DFT results

a mean-field microkinetic model on optB88-vdW//rev-vdW-DF2 (worse than guessing on published processes) run on Ir growth on Ir(111) by thermal ALD, half-cycle A: Ir(acac)(CO)2, half-cycle B: (CH3)3CNH2, doses: 10 Pa for 2 s then 100 Pa for 10 s, with 5 s purges, acac: acetylacetonate (remark: this model missed its lab check; the model has no sink for the precursor's carbon, so any that stays limits growth; no growth of Ir, with solid C favoured; that may be false, as this functional puts deposition too far uphill) finished: net Ir growth per cycle (100 °C) = 0.00 atoms/nm², net Ir growth per cycle (200 °C) = 0.00 atoms/nm², net Ir growth per cycle (300 °C) = 0.070 atoms/nm²